DFT results

Formula & Symmetry & Case & Method & Remark & Result \\
\hline
Al2 S4 Te1 & I4/m & - & r²SCAN & - & elastic shear modulus 23 GPa; Young's modulus 52 GPa \\
Ag1 Bi2 Li1 O4 & Iba2 & - & HSE06 & - & calculated lowest direct bandgap 2.40 eV \\
Ga2SnSe3 & P3m1 & - & r2SCAN+rVV10 & - & elastic shear modulus 15 GPa; Young's modulus 38 GPa \\
Pd3 Se4 & C2/m & - & r2SCAN+rVV10 & - & spin polarization of the current (negative for minority spin) 0.00 %; Fermi velocity (RMS average) 4.84 10⁵ m/s; minimum plasma energy ħω_p over all directions 2.89 eV; resistivity scaling figure of merit ρ0 × λ 20.6 10⁻¹⁶ Ω m²; resistivity–mean free path product along the most favorable axis 15.4 10⁻¹⁶ Ω m²; ρ × λ (worst-case axis) 28.5 10⁻¹⁶ Ω m² \\
Cd3 O2 S1 & Cc & - & HSE06 & - & enthalpy of formation -0.90 eV atom⁻¹ \\
Cd2 Cu1 In1 S4(103) slab & I-4 & - & r2SCAN+rVV10 & - & specific surface energy 0.72 J m-2 \\
Na4GaAlTa2O10 & Pmc21 & (011) surface & r²SCAN & may be polar & specific surface energy 1.23 J m-2 \\
Ni3Ga2Ge & P6/mmm & - & r²SCAN & - & D_calc 7.75 g/cm^3; cohesive energy 4.22 eV atom⁻¹; density of states at the Fermi level 0.533 per eV per atom \\
scandium sesquitelluride & C2/m & - & optB86b-vdW & - & enthalpy of formation -1.23 eV atom⁻¹ \\
Au2 Be1(103) slab & I4/mmm & - & LDA & - & E_vac − EF 5.46 eV \\
As1 Ga1 Si4 & P2_12_12_1 & - & r2SCANh & - & average volume per atom 21.6 A^3/atom \\
rubidium hexafluoroplumbate(IV) & P-3m1 & - & r2SCAN0 & - & enthalpy of formation -2.66 eV atom⁻¹ \\
lead selenohypodiphosphate & R-3 & temperature: 600, bands: hse06, carriers: holes, doping: 19 & AMSET without the carriers' screening of phonons (r2SCAN's bands fitted to HSE06's, with spin-orbit coupling) & - & p-type Seebeck coefficient S (10¹⁹ cm⁻³, 600 K, AMSET) 495 μV K⁻¹; p-type PF_max (AMSET, 600 K) 8.8 μW/(cm K²); AMSET best-axis power factor S²σ at optimal hole doping at 600 K 12.7 μW/(cm K²); AMSET p-type PF_best/PF_worst at 600 K and the optimal doping for the best axis 12.4; maximum p-type thermoelectric figure of merit at 600 K (assumed κL) 0.41 \\
B2 Mg1 Ni3 & P6_222 & - & phonons alone in PBEsol, at 300 K & - & electron mean free path at room temperature 13.5 nm \\
LiNbO3-type zinc metatitanate & R3c & - & r2SCANh & - & net spin moment 0.00 μB/atom \\
B4 Ba1 Os4 & P4_2/n & - & r²SCAN & - & average volume per atom 13.3 A^3/atom \\
Ag6Ge6Sb5AsSe18 & P1 & (1-20) surface & r²SCAN & - & specific surface energy 0.26 J m-2 \\
In2 Sb2 Te5 & R-3m & - & r2SCAN+rVV10 & - & elastic shear modulus 16 GPa; Young's modulus 39 GPa \\
Hf3TaC2N2 & R-3m & - & r²SCAN & - & elastic shear modulus 195 GPa; Young's modulus 475 GPa \\
Al6 Ca2 Cu3 Zn8(100) slab & Cmcm & - & r²SCAN & - & specific surface energy 1.16 J m-2 \\
Ag4 As1 I1 Se4 & I-4 & - & r²SCAN & - & average volume per atom 26.2 A^3/atom \\
Ti1 W1(210) slab & Fd-3m & - & PBEsol & - & E_vac − EF 4.06 eV \\
Ag2InAlTe4 & I-4 & gap: HSE06, wavelength: 248, period: 100, width: 30, height: 150 & r2SCAN with the gap of HSE06, with independent particles & - & film n at 248 nm 2.78; k_film(248 nm) 2.07 \\
Zr4O5N2 & Fmm2 & - & r²SCAN & - & bulk modulus B0 197 GPa \\
Na2 Pd1 Se2 & Cmc2_1 & - & vdW-DF-cx & - & D_calc 4.57 g/cm^3; formation energy ΔEcp relative to the most competing phases -33 meV/atom \\
Hf3 N1 Sc1 & Pmn2_1 & - & r²SCAN & - & enthalpy of formation -0.81 eV atom⁻¹ \\
Al3 S4 & Fd-3m & spin-orbit: if heavy & anisotropic Eliashberg theory in r2SCAN & - & anisotropic Eliashberg Tc (r2SCAN, with any spin-orbit correction) 0.5 K \\
TlTe & Fm-3m & (210) surface & r²SCAN & - & specific surface energy 0.24 J m-2 \\
Ge1 Hg1 Se1(111) slab & P2_1/m & - & r2SCAN+rVV10 & perhaps lowered by a distortion & specific surface energy 0.38 J m-2 \\
B3O2F5 & P21 & - & G0W0 from r2SCAN & - & calculated Eg^dir (G0W0+SOC) 13.56 eV; calculated direct QP gap minus fundamental QP gap (G_0W_0, SOC included) 0.03 eV \\
Pd3S2 & R32 & spin-orbit: if heavy & anisotropic Eliashberg theory in r2SCAN & - & anisotropic Eliashberg Tc (r2SCAN, with any spin-orbit correction) 0.0 K \\
H5 P2 Pd12 & P4mm & spin-orbit: if heavy & r²SCAN & - & Allen-Dynes logarithmic average frequency ωln (r2SCAN, any SOC correction included) 16.4 meV; intrinsic London penetration depth from r²SCAN, with any correction for spin-orbit coupling 60 nm; coherence length ξ of the defect-free superconductor from r2SCAN, with any correction for spin-orbit interaction 27 nm; relative width of the superconducting gap distribution on the Fermi surface in r2SCAN, with any spin-orbit coupling correction 122 %; product λ⟨ω²⟩ of EPC constant and mean square phonon frequency in r2SCAN, with any SOC correction 850 meV² \\